Simulation summary

Q: What does PBEsol give for MgZnGe2O6 in Cm?
A: The electron effective mass is 0.23 m_e.

Task: estimate the SCAN result for HfSi5C6 in P3m1.
Answer: electron effective mass 0.48 m_e

Task: estimate the PBEsol result for Sb2WO6 in Aea2 (under biaxial strain of +4.5% in the (010) plane, other dimensions fixed) (remark: doubtful).
Answer: electron effective mass 1.09 m_e

Task: estimate the WC result for InScN2 in P3m1.
Answer: electron effective mass 0.20 m_e

Q: What does PBE give for Sn3GeSi2N8 in Pm?
A: The electron effective mass is 0.22 m_e.

Task: estimate the PBEsol result for AgAlAs2P2 in C2.
Answer: electron effective mass 0.24 m_e

Task: estimate the LDA result for Cd2I3Cl in R-3m (+1.6% (0001) biaxial strain).
Answer: electron effective mass 0.45 m_e

Task: estimate the optB88-vdW result for Mg2CdO3 in Immm (+3% (001) biaxial strain).
Answer: electron effective mass 0.24 m_e

Q: What does r²SCAN give for Na4ZnPAs in R3m?
A: The electron effective mass is 0.21 m_e.

Task: estimate the PBE result for Sc2GaAl3N6 in Cm (+1% (100) biaxial strain).
Answer: electron effective mass 0.32 m_e

Q: What does PBE give for a sheet of YInTe2Cl2?
A: The electron effective mass is 0.84 m_e.

Task: estimate the PBEsol result for InGa2N3 in Imm2 (at 1 GPa).
Answer: electron effective mass 0.09 m_e